| Compound | Space group | System | expt. | Method | Remark | Result |
|---|---|---|---|---|---|---|
| MgIr$_6$Ga$_6$ | P6/mmm, #191 | under an applied pressure of 16 GPa | - | LDA | - | mean density of states in a window of roughly ±0.4 eV centred on E$_F$ 0.577 states/eV per atom |
| zincblende MnN | - | (110) in-plane biaxial strain of -1% | - | PBEsol | - | average electron speed at the Fermi level 1.390 10⁵ m/s; total energy per atom referenced to zero strain 0.852 meV/atom; direction-averaged in-plane stress σ$_{ip}$ (positive for tension) -1.540 GPa |
| InY$_3$Al$_2$N$_6$ | P3m1, #156 | - | - | PET-MAD-S 1.6 (machine-learned potential) | - | atomic volume 15.1 A^3/atom |
| CsLaS$_2$ | R$\bar{3}$m, #166 | (0001) in-plane biaxial strain of +2% | - | HSE06@PBE | - | calculated bandgap energy 3.37 eV |
| B2 MgAu | - | - | - | LDA | - | mean density of states in a window of roughly ±0.2 eV centred on E$_F$ 0.281 states/eV per atom; average electron speed at the Fermi level 13.47 10⁵ m/s |
| NbN | P63mc | - | - | PBEsol | doubtful: it includes the strain energy of another functional's geometry | total energy with respect to the NaCl-type structure 283.5 meV/atom |
| HfO$_2$ | Pca2$_1$, #29 | +1.6% axial strain in the [100] direction | unstrained HfO2 (phase not stated): band gap 5.8 eV (approximate value) | HSE06@PBE | - | calculated bandgap energy 6.29 eV |
| SnMgO$_2$ | P4mm, #99 | - | - | PBE+D3(BJ) | doubtful | direction-averaged hole mass m$_h$ (harmonic mean) 1.662 m_0 |